| Crystal | Space group | System | Functional | Theoretical band gap [eV] | experimental value |
|---|---|---|---|---|---|
| Sc4SiGeTe2 | P2/m | - | r2SCAN | 0.00 | - |
| rhombohedral intermetallic Mo3Rh2Cu3 | R32 | - | HSE06 | 0.00 | - |
| monoclinic ZnVPO6 | Cm | - | HSE06 | 4.00 | - |
| orthorhombic intermetallic La2Ni2Au | Cmmm | -1.6% (001) biaxial strain | r2SCAN | 0.00 | - |
| monoclinic barium strontium titanium selenide (BaSrTiSe4) | P21/m | - | r2SCAN | 2.09 | - |
| Ga6AlN2As5 | Cm | - | HSE06 | 0.87 | - |
| S | C2/c | at 6 GPa | HSE06+D3 | 2.75 | S (native sulfur, Fddd) at ambient pressure: band gap 2.6 eV (approximate) |
| monoclinic Na3TaF8 (sodium octafluorotantalate) | C2/c | at 8 gigapascals | HSE06 | 6.82 | - |